Simulation summary

Calculations on an O atom (neighbours Ga at 1.88 Å (which has 4 O), In at 2.10 Å (5 O), In at 2.12 Å (5 O); 3.07 Å from the defect) at an O vacancy holding one H (charge -1; as H on metal; the missing O was bonded to 2 In and 1 Ga; nearest metals Ga at 1.9 Å, In at 2.2 Å, In at 2.3 Å, In at 3.0 Å and In at 3.6 Å) in a-InGaO (In:Ga = 2:1) with HSE06 ΔSCF on r2SCAN geometries (remark: not checked against measurements; a learned potential made the glass; it may ionize in a larger cell; metals trap two of the electrons, and in HSE06 such forms are almost never as stable as charge +1; includes a lasting rearrangement of the glass; without the cell's charged background, about 0.2 eV higher per unit of positive charge) yield a ΔEB(O 1s) with respect to the pristine-film O average of -0.01 eV.
Calculations on Al on Si's site next to Y on Hf's site in HfSiO4 [I41/amd] (charge -1, spin 1/2, about Cs symmetry, nucleus: Y with 8 O at 2.17 to 2.40 Å, part of the defect, 2.28 Å from the atom with the most spin) with HSE06 hybrid DFT (remark: the isotropic part lacks core polarization) yield a ⁸⁹Y principal hyperfine coupling constant (smallest in magnitude) of 4.28 MHz, an intermediate-magnitude principal component of A(⁸⁹Y) of 4.47 MHz and a ⁸⁹Y HFC principal value (largest in magnitude) of 5.05 MHz.